| formula | space group | method | result |
|---|---|---|---|
| C18H16N2PtS2 | Cc, monoclinic | HSE06 hybrid DFT | theoretical band-gap energy 2.89 eV |
| Bi2TeSI2 | Pm | r2SCAN+rVV10 shifted to the HSE06 gap | zero-frequency electronic refractive index 3.06; electronic dielectric constant 9.34; refractive index at 589 nm 3.69; Δn(λ → ∞) 0.215; optical birefringence at 589 nm 0.401; direct absorption onset at α = 1 μm⁻¹ 2.20 eV |